DFT results

Calculations on off-center substitutional O at the Pt site in platinum dialuminide in Fm$\bar{3}$m, cubic with PBEsol (remark: not checked against measurements; a lower pair with a displaced host atom isn't counted) yield a ΔE$_{f}$ relative to the most stable O site (Pt-rich limit set by E$_{f}$ = 0 for a native defect) of 0.35 eV.
With PBEsol, we obtain for an interstitial oxygen atom neighboring the zirconium vacancy in Zr$_{4}$Al$_{3}$ in P6/mmm, hexagonal (one Zr removed from the 2d site) (remark: not checked against measurements; a lower pair with a displaced host atom isn't counted; only metastable, as the same atoms are lower as a pair) a ΔE$_{f}$ relative to the most stable O site (Zr-rich limit set by E$_{f}$ = 0 for a native defect) of 3.73 eV, a ΔE$_{f}$ relative to the most stable O site (Al-rich limit set by E$_{f}$ = 0 for a native defect) of 2.54 eV and a formation energy relative to the most stable O site, at the midpoint of the chemical potential range of 3.14 eV.